DFT results

Calculations on Er₄CdS₇ (Cm, #8) with DFT-HSE06 (remark: 4f levels left out) yield a computed min. direct gap of 2.35 eV.